Computed values

Task: estimate the LAK ΔSCF on r2SCAN geometries result for a Zn atom (neighbours O at 1.91, 1.93, 1.96 and 2.03 Å; nearest metal Ga at 2.92 Å) in glassy InGaZnO4 (pristine, quenched model 3) (remark: not checked against measurements; a learned potential made the glass).
Answer: core-level Zn 2p binding-energy shift (relative to its element's mean in the defect-free film) -0.41 eV

Q: What does transition-state theory on HSE06-D3(BJ)//r2SCAN+rVV10 give for the reaction O-H* + SiMe2(C2H4CF3)(NMe2) → O-SiMe2(C2H4CF3)* + HNMe2 (SiMe2(C2H4CF3)(NMe2) = (dimethylamino)dimethyl(3,3,3-trifluoropropyl)silane) on methylated amorphous SiO2 (a model of SiOCH), with 2.8 Si-CH3 and 1.4 OH per nm² (1.45 nm² cell, gas at 10 Pa) (remark: r2SCAN+rVV10 missed its lab check on sticking probabilities; one patch of a glass that a learned potential made; the slab may have a lower form)?
A: The Arrhenius activation energy of the reaction from the adsorbed state (250 °C) is 0.61 eV, the log10 of the rate constant of the reaction from the adsorbed state in s⁻¹ (250 °C) is 5.4, the log10 of the reverse rate constant in s⁻¹ (250 °C) is -2.2 and the log10 of the reaction probability per collision (250 °C) is -5.1.